PBEsol run on orthorhombic Al4P2AsSb in Pmm2, #25, (010) in-plane biaxial strain of -3%, no out-of-plane cell relaxation finished: avg. NN distance rNN = 2.384 Å, minimum first-shell distance around Al = 2.347 Å, d_max from Al to its first coordination shell = 2.577 Å
PBE run on Ca5Ge3H in I4/mcm, +2.25% shear strain between [100] and [001] finished: avg. NN distance rNN = 2.571 Å, minimum first-shell distance around Ge = 2.580 Å, d_max from Ge to its first coordination shell = 3.900 Å
r2SCAN run on tetragonal Ba2BiTaO6 in P4/mmm, #123, cell parameters taken from Sr2BiTaO6 finished: avg. NN distance rNN = 2.232 Å, mean distance between the barium site and the 12 closest atoms = 3.004 Å
r2SCAN run on RuIn3 in P42/mnm, +3.6% biaxial strain in the (001) plane, other dimensions held finished: avg. NN distance rNN = 2.744 Å, minimum first-shell distance around Ru = 2.744 Å, d_max from Ru to its first coordination shell = 3.253 Å
PBE run on tetragonal YbNi2SiGe in I4mm, #107, applied [100]–[001] shear of +6.75% finished: avg. NN distance rNN = 2.434 Å, minimum first-shell distance around Si = 2.274 Å, d_max from Si to its first coordination shell = 2.531 Å
PBE run on rhombohedral KYF4 (potassium yttrium tetrafluoride) in R-3m, #166, applied [0001]–[1-100] shear of +4.5% finished: avg. NN distance rNN = 2.311 Å, minimum first-shell distance around F = 2.158 Å, d_max from F to its first coordination shell = 2.500 Å
r2SCAN run on beta-Li2SO4 in P21/c, -2.25% uniaxial strain along [010], other dimensions held finished: avg. NN distance rNN = 1.600 Å, minimum first-shell distance around S = 1.477 Å, d_max from S to its first coordination shell = 1.482 Å
PBEsol run on InBiPBr, atomically thin sheet, +1% equibiaxial in-plane strain finished: avg. NN distance rNN = 2.814 Å, distance between the outermost atomic planes = 4.837 Å, minimum first-shell distance around P = 2.740 Å, d_max from P to its first coordination shell = 2.887 Å
PBE run on Os2AgZn4Ga in R-3m, on the lattice of Os2MgZn4Ga finished: avg. NN distance rNN = 2.642 Å, mean distance between the silver site and the 8 closest atoms = 2.652 Å
rVV10 run on monoclinic ordered W0.5Mo0.5Te2 in Pm, #6, applied [010]–[001] shear of +3% finished: avg. NN distance rNN = 2.781 Å, minimum first-shell distance around Mo = 2.738 Å, d_max from Mo to its first coordination shell = 2.908 Å
PBE run on trigonal Li2SnF6 (lithium hexafluorostannate) in P-31m, #162, +1% strain along [11-20], no Poisson relaxation finished: avg. NN distance rNN = 2.020 Å, minimum first-shell distance around Li = 2.057 Å, d_max from Li to its first coordination shell = 2.073 Å
rev-vdW-DF2 run on Mo4SSeTe6 in Pm, +1.5% uniaxial strain along [010], other dimensions held finished: avg. NN distance rNN = 2.608 Å, minimum first-shell distance around S = 2.415 Å, d_max from S to its first coordination shell = 2.451 Å